Task: estimate the r²SCAN result for monoclinic Cu$_{2}$Mn$_{8}$Se$_{9}$ (space group Cm).
Answer: calculated energy gap 0.44 eV

Task: estimate the r²SCAN result for orthorhombic Sr$_{2}$Ni$_{2}$O$_{3}$F$_{2}$ (space group Fmmm).
Answer: density 5.27 g/cm3, decomposition energy (negative if stable) 329 meV/atom and E$_{coh}$ per atom 4.85 eV/atom

Q: What does r²SCAN give for triclinic BiB$_{5}$O$_{9}$ (space group P1)?
A: The atomic volume is 14.4 A^3/atom.

Q: What does r2SCAN+U give for cubic perovskite KMnF3 (space group Pm-3m)?
A: The density is 3.39 g/cm3 and the decomposition energy (negative if stable) is -28 meV/atom.
As measured, KMnF3 (Pm-3m) has a density of 3.395 g/cm³ (perovskite, pycnometry).

Task: estimate the r²SCAN result for tetragonal Ni$_{7}$Rh$_{4}$H$_{4}$ (space group I4/mmm).
Answer: atomic volume 9.2 A^3/atom

Task: estimate the r²SCAN result for HF (space group Cmc21).
Answer: net magnetization 0.00 Bohr magnetons per atom

Task: estimate the r²SCAN result for Cu2Ni5O8 (space group Immm).
Answer: atomic volume 9.5 A^3/atom

Q: What does r2SCAN+U give for tetragonal manganese trifluoride (MnF$_{3}$) (space group I4$_{1}$/a)?
A: The density is 2.65 g/cm3 and the decomposition energy (negative if stable) is 20 meV/atom.
Measurements on MnF3 (triclinic, distorted rhombohedral, P-1) find a density of 3.66 g/cm³ (powder, X-ray diffraction).

Q: What does HSE give for double perovskite Sr2CoIrO6 (space group C2/m)?
A: The HSE06 band gap is 1.29 eV.

Task: estimate the r²SCAN result for half-Heusler TaRuSb.
Answer: density 11.51 g/cm3, decomposition energy (negative if stable) -150 meV/atom and E$_{coh}$ per atom 6.06 eV/atom

Q: What does r²SCAN give for rhombohedral Y$_{3}$Rh$_{2}$ (space group R$\bar{3}$)?
A: The density is 6.72 g/cm3, the decomposition energy (negative if stable) is 7 meV/atom, the E$_{coh}$ per atom is 5.41 eV/atom and the electronic DOS g(E$_{F}$) is 0.60 per eV per atom.

Q: What does r²SCAN give for tetragonal Ba$_{3}$Fe$_{2}$PoO$_{5}$ (space group P4/mmm)?
A: The density is 6.72 g/cm3, the E$_{coh}$ per atom is 5.11 eV/atom and the electronic DOS g(E$_{F}$) is 0.33 per eV per atom.